Simulation summary

crystal, case, method, remark, result
interface between two Si-terminated fluorite CoSi2(111) slabs with 8.2 interfacial B atoms per nm², "listed from the bottom up, close-packed rows parallel, the two leads twinned", GGA-PBEsol, the same calculation in r2SCAN missed its lab check; an idealized interface; the parted faces rebuild, work of separation (at the weakest cut) 3.03 J/m²
Σ49 (853)[-111] symmetric tilt grain boundary in fcc Cu, -, r²SCAN, not checked against measurements, work of separation 2.74 J/m²
fcc Ir(001)/O/fcc Ir(001) junction with 3.4 O atoms per nm², "listed from the bottom up, close-packed rows parallel", RPBE, the same calculation in r2SCAN missed its lab check; an idealized interface; the parted faces rebuild, work of separation (at the weakest cut) 3.73 J/m²
Σ17 (223) twin boundary in B20 CoSi, -, RPBE, not checked against measurements; a lower structure may exist; may not be converged, work of separation 3.04 J/m²
bcc W Σ3[1-10](77-2)/(1 1 10) ATGB, -, RPBE, not checked against measurements, work of separation 5.27 J/m²
bcc-W(110)/fcc-Cu(111) interface at an interfacial O coverage of 15.1 atoms nm⁻², "listed from the bottom up, matched at 14:18 surface cells, strained by up to 1.3%, each crystal's close-packed rows turned from the last one's by 6°", GGA-PBEsol, the same calculation in r2SCAN missed its lab check; an idealized interface, work of separation (at the weakest cut) 0.80 J/m²
Al-terminated θ-CuAl2(110)/Al2-terminated θ-CuAl2(110) interface with 27.8 × 10¹⁴ O atoms/cm², "listed from the bottom up, close-packed rows parallel", r²SCAN, this method missed its lab check; an idealized interface; the parted faces rebuild; it has moments that may be an artifact; a lower structure may exist, work of separation (at the weakest cut) 1.92 J/m²
C11b MoSi2(110)/F/C11b MoSi2(110) junction with 2.8 F atoms/nm², "listed from the bottom up, close-packed rows parallel", GGA-PBEsol, the same calculation in r2SCAN missed its lab check; an idealized interface; the parted faces rebuild, work of separation (at the weakest cut) 3.36 J/m²
the Σ55 (756)[11-2] symmetric tilt grain boundary in bcc Mo, -, r²SCAN, not checked against measurements, work of separation 4.43 J/m²
Σ3 (112)[1-10] symmetric tilt grain boundary in rock-salt TaC, -, r²SCAN, not checked against measurements, work of separation 4.55 J/m²
TiN (B1) Σ17[1-10](334) STGB, -, GGA-PBEsol, not checked against measurements, work of separation 4.26 J/m²
the Σ35 (513)[11-2] symmetric tilt grain boundary in L12 Al3Sc, -, GGA-PBEsol, not checked against measurements, work of separation 2.44 J/m²
the fcc Rh(111) / 7.1 C atoms per nm² / fcc Rh(111) junction, "listed from the bottom up, close-packed rows parallel, the two leads twinned", GGA-PBEsol, the same calculation in r2SCAN missed its lab check; an idealized interface, work of separation (at the weakest cut) 4.25 J/m²
Σ33 (441)[1-10] symmetric tilt grain boundary in CsCl-type IrAl, -, RPBE, not checked against measurements, work of separation 2.52 J/m²
the Σ13 (111) twist grain boundary in fcc Al, -, r²SCAN, not checked against measurements, work of separation 1.52 J/m²
(301) boundary between rutile TiO2 grains tilted symmetrically about [010], -, HSE, not checked against measurements; may depend on the cell's size, work of separation 1.78 J/m²
(10-11) symmetric tilt boundary about the [1-210] axis in hexagonal close-packed Ru, -, GGA-PBEsol, not checked against measurements, work of separation 6.10 J/m²
Σ11 (77-1)/(-5-57)[1-10] asymmetric tilt grain boundary in diamond-cubic Si, -, HSE, not checked against measurements; a lower structure may exist; may depend on the cell's size, work of separation 2.56 J/m²